compound, symmetry, case, functional, remark, result
Al2NP, R-3m, "(10-10)-oriented surface, 4.6 Å slab", revPBE, -, workfunction 4.77 eV
LaRuSi, P4/nmm, "neutral interstitial silicon (Si_i), 24-atom supercell, elemental reference states", r2SCAN meta-GGA, doubtful: it includes the strain energy of another functional's geometry, E_form 1.46 eV
Ga5PAs4, R3m, "(11-20)-oriented surface, 6.0 Å slab", r2SCAN+D3(BJ)-ATM, doubtful: it includes the strain energy of another functional's geometry, surface energy 0.89 J/m²
InAlAsSb, R3m, "(11-20)-oriented surface, 4.4 Å slab", DFT (PBE), -, surface energy 0.40 J/m²
MnRhP4, P2/m, -, DFT-LDA, -, electronic density of states near the Fermi level (within about 0.2 eV) 0.319 states/eV per atom; maximum atom-resolved spin moment 0.082 Bohr magnetons
In2S3, R-3c, "(0001) surface, 8.9 Å film", DFT (PBE), -, surface energy 0.04 J/m²
MgZr2TiBi2, Immm, "(100)-oriented surface, 8.3 Å slab", DFT (PBE), -, surface energy 0.89 J/m²
MoReSe4, Cm, -, r2SCAN meta-GGA, -, electronic density of states near the Fermi level (within about 0.2 eV) 0.400 states/eV per atom